First-principles data

tetragonal SrTiO$_{3}$(001) (TiO$_{2}$ termination), clean at the outset, carrying 5.0 adsorbed HF per nm², 1.21 nm² cell; r2SCAN+rVV10 (remark: a rebuilt layer, which a real surface needn't reach; from a provisional projection); mean F-Sr ICOHP (added F bonded to 2 Sr and 2 Ti) -0.65 eV; mean F-Sr bond order ICOBI (added F bonded to 2 Sr and 2 Ti) 0.06; mean F-Ti ICOHP (added F bonded to 2 Sr and 2 Ti) -2.04 eV; mean F-Ti bond order ICOBI (added F bonded to 2 Sr and 2 Ti) 0.21